First-principles data

crystal  case  theory  remark  result
[Si(C6H5O3)(OH)3](aq)  tetrahedral, singlet, ligand bound by 1 phenolic O; ligand, in any protonation state: maltolate  B3LYP-D4/C-PCM with no outer waters  -  bond length r(O-H) at the H bearing the most positive charge 0.968 Å; zero-point energy (ZPE) 382.7 kJ mol⁻¹; CN_Si 4
H-covered Si(110) surface, apart from the reacting sites  reaction Si2H6(g) → SiH3* + SiH3* (dissociative adsorption; SiH3 goes to the Ge atom and SiH3 to the Si atom) at two bonded surface atoms (bare Si and bare Ge), 1.25 nm² surface cell  transition-state theory on HSE06-D3(BJ)//r2SCAN+rVV10  r2SCAN+rVV10 missed its lab check on barriers  log₁₀ of the first-order rate constant for reaction from the adsorbed state, in s⁻¹, at 800 °C 9.7; log₁₀ of the first-order rate constant for reaction from the adsorbed state, in s⁻¹, at 1000 °C 10.0